First-principles data

When the (10-11) surface of PtHfTiO6 (P312) is calculated with r2SCAN+U, the surface energy is 1.41 J/m².

We ran DFT-r2SCAN on the (100) surface of PaCoGe (F-43m) (no spin) and found that its surface energy is 1.47 J/m².

When the (100) surface of CuAl5O8 (F-43m) is calculated with DFT-r2SCAN, the surface energy is 1.00 J/m².

We ran DFT-r2SCAN on the (010) AlMg2N4Sb surface (No. 31) and found that its surface energy is 1.36 J/m².

When the (011) BBeGaO4 surface (No. 24) is calculated with DFT-r2SCAN (remark: may be polar), the surface energy is 2.34 J/m².

When the (102) surface of BaPd2Ge2 (I4/mmm) is calculated with DFT-PBEsol, the surface energy is 0.82 J/m².

When the (110) surface of MnCoAs (F-43m) is calculated with DFT-r2SCAN, the surface energy is 1.57 J/m².

We ran DFT-r2SCAN on the (21-31) O12Sc4Ti3 surface (No. 160) and found that its surface energy is 1.07 J/m².

When the (111) Al5SiZr2 surface (No. 12) is calculated with DFT-r2SCAN, the surface energy is 1.70 J/m².

When the (010) surface of Pb5Ti5O14 (P1) is calculated with r2SCAN+U (remark: may be polar), the surface energy is 0.66 J/m².

When the (110) HfInO6Ta surface (No. 102) is calculated with DFT-r2SCAN, the surface energy is 1.25 J/m².

We ran DFT-r2SCAN on the (10-11) surface of CuZnS2 (R3m) and found that its surface energy is 0.64 J/m².